First-principles data

According to RPBE, Ti at the Σ13 (431)[-111] STGB in bcc Mo (1 solute atom per 1.01 nm²) (remark: the same calculation in r2SCAN missed its lab check) has an E_seg at the most favorable segregation site, relative to a substitutional site in bulk Mo (negative if bound) of -0.05 eV.